bare cobalt(0001), reaction Ru(EtCp)2 → Ru(EtCp)* + EtCp* (Ru(EtCp)2 = bis(ethylcyclopentadienyl)ruthenium) at a full inhibitor layer of (dimethylamino)trimethylsilane (bound by SiMe3(NMe2) → SiC5H14N* + ½ H2; 2.0 per nm²), less one molecule per cell,, lateral cell area: 1.47 nm² by r2SCAN+rVV10 (remark: not checked against measurements; from a constrained structure, not a true saddle) -> transition-state energy relative to the separated reactants -0.25 eV, activation barrier from the adsorbed state 1.04 eV, shift of the transition-state energy by the inhibitor, inhibited less uninhibited surface, each at its best site 0.37 eV
amorphous Si₃N₄ with surface densities of 4.3 NH₂ and 4.3 NH per nm², reaction N-H* + RuCp2 → N-Ru(C5H5)* + CpH (RuCp2 = bis(cyclopentadienyl)ruthenium) at a full inhibitor layer of acetic acid (bound by AcOH + NH2* → C2H3O2* + NH3; 4.3 per nm²), lateral cell area: 1.16 nm² by rev-vdW-DF2//r2SCAN+rVV10 (remark: not checked against measurements; its edge-sharing tetrahedra may be unusually reactive; one patch of a glass that a learned potential made; the slab has a lower form) -> transition-state energy relative to the separated reactants 2.74 eV, activation barrier from the adsorbed state 3.41 eV, shift of the transition-state energy by the inhibitor, inhibited less uninhibited surface, each at its best site 1.01 eV, reaction energy with the products still adsorbed, referenced to the separated reactants 1.68 eV, ΔE_rxn (separated reactants → separated products) 2.86 eV
OH-terminated disordered RuO₂ layer on Ru(0001) at 3.8 OH/nm², modelling native ruthenium oxide, reaction O-[C4H12NSi]* + MoCl5 → O-MoCl4* + [C4H12NSi]Cl at a full inhibitor layer of bis(dimethylamino)dimethylsilane (bound by SiMe2(NMe2)2 + H* → SiC4H12N* + C2H7N; 1.9 per nm²), lateral cell area: 1.57 nm² by r2SCAN+rVV10 (remark: not checked against measurements; a structure isn't fully relaxed; from a constrained structure, not a true saddle; its electronic state is in doubt; one patch of a glass that a learned potential made; the true top may be higher) -> transition-state energy relative to the separated reactants 1.46 eV
bare tungsten(110), reaction HfI4 → HfI3* + I* at a full inhibitor layer of 3-hexyne (bound by hexyne → C6H9* + ½ H2; 3.4 per nm²), less one molecule per cell,, lateral cell area: 1.48 nm² by optB88-vdW//r2SCAN+rVV10 (remark: not checked against measurements; an unconfirmed saddle) -> transition-state energy relative to the separated reactants -1.75 eV, shift of the transition-state energy by the inhibitor, inhibited less uninhibited surface, each at its best site 2.72 eV
SiOCH model surface of methylated a-SiO₂ (2.8 Si-CH₃/nm², 1.4 OH/nm²), reaction O-[C3H9Si]* + SiH2I2 → O-SiH2I* + [C3H9Si]I at a full inhibitor layer of (dimethylamino)trimethylsilane (bound by SiMe3(NMe2) + H* → SiC3H9* + C2H7N; 0.7 per nm²), lateral cell area: 1.45 nm² by HSE06-D3(BJ)//r2SCAN+rVV10 (remark: not checked against measurements; one patch of a glass that a learned potential made; the slab may have a lower form) -> transition-state energy relative to the separated reactants 1.63 eV, activation barrier from the adsorbed state 2.42 eV, reaction energy with the products still adsorbed, referenced to the separated reactants -0.57 eV, ΔE_rxn (separated reactants → separated products) 0.03 eV
Si(100)-(2×1), with one H on each dimer atom, reaction [C4H10O3P]* + Ru(tmm)(CO)3 → [C4H10O3P]Ru(tmm)(CO)2* + CO (Ru(tmm)(CO)3 = tricarbonyl(trimethylenemethane)ruthenium) at a full inhibitor layer of butylphosphonic acid (bound by BuPO3H2 + H* → PC4H10O3* + H2; 5.1 per nm²), less one molecule per cell,, 1.18 nm² cell by HSE06-D3(BJ)//r2SCAN+rVV10 (remark: not checked against measurements; from a constrained structure, not a true saddle) -> transition-state energy relative to the separated reactants 1.92 eV, activation barrier from the adsorbed state 2.46 eV
hydrogenated amorphous silicon carbonitride (SiCN:H) with 39% H (modelled as Si36N22C28H54), reaction Si-H + NH3 → Si-NH2 + H2 of one molecule with one Si-H bond, at one 1.5 Å bond picked for a low transition state, with the attacked Si bonded to 2 H, 1 N and 1 C, and the leaving H to 1 Si by PBE0-D3(BJ) on r2SCAN+rVV10 geometries (remark: barely checked against measurements; the glass is a bond-switching model; probably about 0.2 eV too low, to judge by coupled cluster on molecules; the highest of 2 saddles) -> TS energy (relative to the isolated molecule and bare glass) 0.83 eV, activation barrier ΔE‡ referenced to the molecule's most stable precursor state at the bond 1.21 eV
amorphous Ta₂O₅ with 4.7 OH per 100 Å² of surface, reaction O-H* + Ru(tmm)(CO)3 → O-Ru(CO)3(tmm·H)* (Ru(tmm)(CO)3 = tricarbonyl(trimethylenemethane)ruthenium) at a full inhibitor layer of trimethoxy(propyl)silane (bound by Si(nPr)(OMe)3 + H* → SiC5H13O2* + CH4O; 1.6 per nm²), lateral cell area: 1.27 nm² by rev-vdW-DF2//r2SCAN+rVV10 (remark: not checked against measurements; a higher saddle may lie on the way; an unconfirmed saddle; one patch of a glass that a learned potential made; the slab has a lower form) -> transition-state energy relative to the separated reactants 0.92 eV, activation barrier from the adsorbed state 1.53 eV, shift of the transition-state energy by the inhibitor, inhibited less uninhibited surface, each at its best site 0.58 eV
bare molybdenum(110), reaction MoO2Cl2 → MoO2Cl* + Cl* at a full inhibitor layer of butylphosphonic acid (bound by BuPO3H2 → PC4H10O3* + ½ H2; 5.9 per nm²), less one molecule per cell,, lateral cell area: 1.54 nm² by r2SCAN+rVV10 (remark: not checked against measurements; the reference layer relaxed to a lower form; the top may be a constrained point on the way into the layer) -> transition-state energy relative to the separated reactants 0.23 eV
amorphous HfO₂ with 6.7 OH per 100 Å² of surface, reaction HfCl4 → HfCl3* + Cl* at a full inhibitor layer of (dimethylamino)trimethylsilane (bound by SiMe3(NMe2) + H* → SiC3H9* + C2H7N; 2.5 per nm²), lateral cell area: 1.19 nm² by r2SCAN+rVV10 (remark: not checked against measurements; a higher saddle may lie on the way; from a constrained structure, not a true saddle; one patch of a glass that a learned potential made) -> transition-state energy relative to the separated reactants -1.05 eV, activation barrier from the adsorbed state 0.22 eV, shift of the transition-state energy by the inhibitor, inhibited less uninhibited surface, each at its best site 1.22 eV
bare Cu(111), reaction C4H10O3P* + H2 → BuPO3H2 + H* at a full inhibitor layer of butylphosphonic acid (bound by BuPO3H2 → PC4H10O3* + ½ H2; 5.4 per nm²), 1.48 nm² cell by rev-vdW-DF2//r2SCAN+rVV10 (remark: r2SCAN+rVV10 missed its lab check on layers' densities and losses; the saddle may be that of another motion; the top comes before the co-reactant splits) -> transition-state energy relative to the separated reactants 0.96 eV
a-Si₂N₂O with mixed termination (1.7 NH₂ + 3.4 OH + 3.4 NH per nm²), reaction N-H* + Hf(NMe2)4 → N-Hf(NMe2)3* + HNMe2 (Hf(NMe2)4 = tetrakis(dimethylamido)hafnium), lateral cell area: 1.18 nm² by HSE06-D3(BJ)//r2SCAN+rVV10 (remark: r2SCAN+rVV10 missed its lab check on barriers; its edge-sharing tetrahedra may be unusually reactive; one patch of a glass that a learned potential made; the saddle may be that of another motion; the slab has a lower form) -> transition-state energy relative to the separated reactants -1.16 eV
FSG dielectric (SiOF) with [F] = 7 at.% (Si₃₆F₈O₆₈), reaction Si-O + H2 → Si-H + H-O of one molecule with one Si-O bond, lowest-lying among such bonds considered by r2SCAN+rVV10 (remark: barely checked against measurements; the glass is a bond-switching model; probably about 0.2 eV too low, to judge by coupled cluster on molecules) -> TS energy (relative to the isolated molecule and bare glass) 2.24 eV
bare Ru(0001), reaction Hf(NMe2)4 → C8H23HfN4* + H* (by C-H scission; Hf(NMe2)4 = tetrakis(dimethylamido)hafnium) at a full inhibitor layer of hexanethiol (bound by HexSH → C6H13S* + ½ H2; 5.7 per nm²), less one molecule per cell,, 1.57 nm² cell by optB88-vdW//r2SCAN+rVV10 (remark: not checked against measurements; from a constrained structure, not a true saddle) -> transition-state energy relative to the separated reactants 3.42 eV, activation barrier from the adsorbed state 4.39 eV, shift of the transition-state energy by the inhibitor, inhibited less uninhibited surface, each at its best site 6.15 eV
amorphous MoO3 with 4.1 OH per nm² (a model of molybdenum's native oxide), reaction [C4H9O3P]H* + HfCl4 → [C4H9O3P]HfCl3* + HCl at a full inhibitor layer of butylphosphonic acid (bound by BuPO3H2 + OH* → PC4H10O3* + H2O; 3.4 per nm²), less one molecule per cell,, 1.46 nm² cell by HSE06-D3(BJ)//r2SCAN+rVV10 (remark: not checked against measurements; a structure isn't fully relaxed; from a constrained structure, not a true saddle; one patch of a glass that a learned potential made; the reference layer relaxed to a lower form) -> transition-state energy relative to the separated reactants -0.84 eV, activation barrier from the adsorbed state 0.35 eV
amorphous SiOCN with 11% H (modelled as Si40O40N18C10H14), reaction Si-O + H2O → Si-OH + H-O of one molecule with one Si-O bond, at one 1.66 Å bond picked as typical, with the attacked Si bonded to 2 O, 1 N and 1 C, and the leaving O to 2 Si at an angle of 120° to the bond by PBE0-D3(BJ) on r2SCAN+rVV10 geometries (remark: barely checked against measurements; the glass is a bond-switching model; probably about 0.2 eV too low, to judge by coupled cluster on molecules; the attacked bond doesn't fully break) -> TS energy (relative to the isolated molecule and bare glass) 1.58 eV, activation barrier ΔE‡ referenced to the molecule's most stable precursor state at the bond 2.00 eV